Calculated properties

- hexagonal strontium gold arsenide (SrAuAs) [#194]: vdW-DF3-opt2 shear modulus (Hill average) 34.83 GPa, Young's modulus (Hill average) 87.80 GPa, elastic constant C11 143.2 GPa, elastic constant C12 62.26 GPa, elastic constant C13 26.19 GPa, elastic constant C33 76.12 GPa